{"formula": "c-Si", "case": "magnesium substitutional, charge -1, spin 1/2, about C3v symmetry, nucleus: Si with 3 Si at 2.32 to 2.34 Å and 1 Mg at 2.51 Å, 4.17 Å from the atom with the most spin, mean of 3 alike", "xc": "r2SCAN on HSE06 geometries", "site spin magnetisation (Voronoi-cell integration) [electrons]": 0.030}